Simulation summary

Crystal  Space group  Case  Method  Result
La4Ag3Au  P4/mmm  197Au Mössbauer spectrum  DFT-r2SCAN  nuclear quadrupole splitting of Au -0.32 mm/s; EFG tensor eigenvalue V$_{zz}$ for Au -3.02 ×10²¹ V/m²; η$_{Q}$(Au) 0.00
Rh$_{4}$IrPt$_{5}$  P$\bar{1}$, #2  Mössbauer signal from 193Ir nuclei  DFT-r2SCAN  nuclear quadrupole splitting of Ir 0.37 mm/s; EFG tensor eigenvalue V$_{zz}$ for Ir 2.29 ×10²¹ V/m²; η$_{Q}$(Ir) 0.57
LaAuZn$_{2}$In  I$\bar{4}$m2, #119  Mössbauer signal from 197Au nuclei  DFT-r2SCAN  nuclear quadrupole splitting of Au -1.01 mm/s; EFG tensor eigenvalue V$_{zz}$ for Au -9.49 ×10²¹ V/m²; η$_{Q}$(Au) 0.00
ScAuGa$_{2}$  P4/mmm, #123  Mössbauer signal from 197Au nuclei  DFT-r2SCAN  nuclear quadrupole splitting of Au 0.39 mm/s; EFG tensor eigenvalue V$_{zz}$ for Au 3.66 ×10²¹ V/m²; η$_{Q}$(Au) 0.00
Sr2AuZn3Ge4  P-4m2  197Au Mössbauer spectrum  DFT-r2SCAN  nuclear quadrupole splitting of Au -0.75 mm/s; EFG tensor eigenvalue V$_{zz}$ for Au -7.03 ×10²¹ V/m²; η$_{Q}$(Au) 0.00
Ni$_{2}$IrPd  P4/mmm, #123  Mössbauer signal from 193Ir nuclei  DFT-r2SCAN  nuclear quadrupole splitting of Ir 1.10 mm/s; EFG tensor eigenvalue V$_{zz}$ for Ir 7.12 ×10²¹ V/m²; η$_{Q}$(Ir) 0.00
La2Mg4IrCu  Amm2  193Ir Mössbauer spectrum  DFT-r2SCAN  nuclear quadrupole splitting of Ir 5.35 mm/s; EFG tensor eigenvalue V$_{zz}$ for Ir 31.5 ×10²¹ V/m²; η$_{Q}$(Ir) 0.80
Ca$_{2}$IrSi$_{2}$  P4/mbm, #127  Mössbauer signal from 193Ir nuclei  DFT-r2SCAN  nuclear quadrupole splitting of Ir 5.95 mm/s; EFG tensor eigenvalue V$_{zz}$ for Ir 38.6 ×10²¹ V/m²; η$_{Q}$(Ir) 0.00
NiIr$_{2}$Se$_{4}$  Fd$\bar{3}$m, #227  Mössbauer signal from 193Ir nuclei  DFT-r2SCAN  nuclear quadrupole splitting of Ir -1.15 mm/s; EFG tensor eigenvalue V$_{zz}$ for Ir -7.48 ×10²¹ V/m²; η$_{Q}$(Ir) 0.00
SrAgAu$_{2}$Al  I$\bar{4}$m2, #119  Mössbauer signal from 197Au nuclei  DFT-r2SCAN  nuclear quadrupole splitting of Au -2.07 mm/s; EFG tensor eigenvalue V$_{zz}$ for Au -18.9 ×10²¹ V/m²; η$_{Q}$(Au) 0.45
Y$_{2}$PdAuGa$_{4}$  Amm2, #38  Mössbauer signal from 197Au nuclei  DFT-r2SCAN  nuclear quadrupole splitting of Au 0.88 mm/s; EFG tensor eigenvalue V$_{zz}$ for Au 8.11 ×10²¹ V/m²; η$_{Q}$(Au) 0.35
ScIr$_{4}$Ge$_{2}$  P4$_{2}$/mnm, #136  Mössbauer signal from 193Ir nuclei  DFT-r2SCAN  nuclear quadrupole splitting of Ir -2.18 mm/s; EFG tensor eigenvalue V$_{zz}$ for Ir -13.7 ×10²¹ V/m²; η$_{Q}$(Ir) 0.43
Rh$_{4}$IrCu  C2/m, #12  Mössbauer signal from 193Ir nuclei  DFT-r2SCAN  nuclear quadrupole splitting of Ir 0.62 mm/s; EFG tensor eigenvalue V$_{zz}$ for Ir 3.99 ×10²¹ V/m²; η$_{Q}$(Ir) 0.05
Ni2Cu3Au2  C2/m  197Au Mössbauer spectrum  DFT-r2SCAN  nuclear quadrupole splitting of Au 0.36 mm/s; EFG tensor eigenvalue V$_{zz}$ for Au 2.97 ×10²¹ V/m²; η$_{Q}$(Au) 0.98
Pd5Au2  C2/c  197Au Mössbauer spectrum  DFT-r2SCAN  nuclear quadrupole splitting of Au -0.08 mm/s; EFG tensor eigenvalue V$_{zz}$ for Au -0.65 ×10²¹ V/m²; η$_{Q}$(Au) 0.97
Co$_{2}$Pd$_{9}$Au  P4/mmm, #123  Mössbauer signal from 197Au nuclei  DFT-r2SCAN  nuclear quadrupole splitting of Au 0.23 mm/s; EFG tensor eigenvalue V$_{zz}$ for Au 2.21 ×10²¹ V/m²; η$_{Q}$(Au) 0.00
La$_{4}$Ir$_{2}$Cu  C2/m, #12  Mössbauer signal from 193Ir nuclei  DFT-r2SCAN  nuclear quadrupole splitting of Ir -4.94 mm/s; EFG tensor eigenvalue V$_{zz}$ for Ir -31.8 ×10²¹ V/m²; η$_{Q}$(Ir) 0.23
Y$_{2}$AgAu  P4/mmm, #123  Mössbauer signal from 197Au nuclei  DFT-r2SCAN  nuclear quadrupole splitting of Au -0.52 mm/s; EFG tensor eigenvalue V$_{zz}$ for Au -4.94 ×10²¹ V/m²; η$_{Q}$(Au) 0.00
MnIrPd$_{6}$  Fm$\bar{3}$m, #225  Mössbauer signal from 193Ir nuclei  DFT-r2SCAN  nuclear quadrupole splitting of Ir -0.07 mm/s
Y$_{4}$IrZn$_{3}$  P4/mmm, #123  Mössbauer signal from 193Ir nuclei  DFT-r2SCAN  nuclear quadrupole splitting of Ir -0.26 mm/s; EFG tensor eigenvalue V$_{zz}$ for Ir -1.71 ×10²¹ V/m²; η$_{Q}$(Ir) 0.00
LaIr3Pd2  P6/mmm  193Ir Mössbauer spectrum  DFT-r2SCAN  nuclear quadrupole splitting of Ir -1.86 mm/s; EFG tensor eigenvalue V$_{zz}$ for Ir -12.0 ×10²¹ V/m²; η$_{Q}$(Ir) 0.08
Sr3Cu4Au2  C2/m  197Au Mössbauer spectrum  DFT-r2SCAN  nuclear quadrupole splitting of Au 2.51 mm/s; EFG tensor eigenvalue V$_{zz}$ for Au 23.6 ×10²¹ V/m²; η$_{Q}$(Au) 0.13
CaIrIn$_{3}$Ga  Pmma, #51  Mössbauer signal from 193Ir nuclei  DFT-r2SCAN  nuclear quadrupole splitting of Ir -0.45 mm/s; EFG tensor eigenvalue V$_{zz}$ for Ir -2.69 ×10²¹ V/m²; η$_{Q}$(Ir) 0.69
C$_{10}$H$_{10}$AuClN$_{2}$S$_{2}$  C2/c, #15  Mössbauer signal from 197Au nuclei  r²SCAN+rVV10  nuclear quadrupole splitting of Au -6.86 mm/s; EFG tensor eigenvalue V$_{zz}$ for Au -63.1 ×10²¹ V/m²; η$_{Q}$(Au) 0.39
C$_{17}$H$_{14}$AuClN$_{2}$  P$\bar{1}$, #2  Mössbauer signal from 197Au nuclei  r²SCAN+rVV10  nuclear quadrupole splitting of Au -6.96 mm/s; EFG tensor eigenvalue V$_{zz}$ for Au -65.6 ×10²¹ V/m²; η$_{Q}$(Au) 0.04
Ca$_{5}$PtAu$_{2}$  Pbam, #55  Mössbauer signal from 197Au nuclei  DFT-r2SCAN  nuclear quadrupole splitting of Au 0.66 mm/s; EFG tensor eigenvalue V$_{zz}$ for Au 6.08 ×10²¹ V/m²; η$_{Q}$(Au) 0.33
C$_{11}$H$_{20}$AuClN$_{4}$O  P$\bar{1}$, #2  Mössbauer signal from 197Au nuclei  r²SCAN+rVV10  nuclear quadrupole splitting of Au -10.65 mm/s; EFG tensor eigenvalue V$_{zz}$ for Au -100 ×10²¹ V/m²; η$_{Q}$(Au) 0.12
Mg$_{16}$AuZn$_{12}$  Cm, #8  Mössbauer signal from 197Au nuclei  DFT-r2SCAN  nuclear quadrupole splitting of Au 1.44 mm/s; EFG tensor eigenvalue V$_{zz}$ for Au 13.3 ×10²¹ V/m²; η$_{Q}$(Au) 0.35
La$_{4}$PdAu  P4/mcc, #124  Mössbauer signal from 197Au nuclei  DFT-r2SCAN  nuclear quadrupole splitting of Au 0.38 mm/s; EFG tensor eigenvalue V$_{zz}$ for Au 3.63 ×10²¹ V/m²; η$_{Q}$(Au) 0.00
LaAu$_{2}$Al$_{3}$  P6/mmm, #191  Mössbauer signal from 197Au nuclei  DFT-r2SCAN  nuclear quadrupole splitting of Au -1.87 mm/s; EFG tensor eigenvalue V$_{zz}$ for Au -17.7 ×10²¹ V/m²; η$_{Q}$(Au) 0.00
CaAuZnGa$_{2}$  Imm2, #44  Mössbauer signal from 197Au nuclei  DFT-r2SCAN  nuclear quadrupole splitting of Au -1.44 mm/s; EFG tensor eigenvalue V$_{zz}$ for Au -12.4 ×10²¹ V/m²; η$_{Q}$(Au) 0.76
CaMg$_{2}$Au$_{4}$  I4/mmm, #139  Mössbauer signal from 197Au nuclei  DFT-r2SCAN  nuclear quadrupole splitting of Au 1.57 mm/s; EFG tensor eigenvalue V$_{zz}$ for Au 14.5 ×10²¹ V/m²; η$_{Q}$(Au) 0.37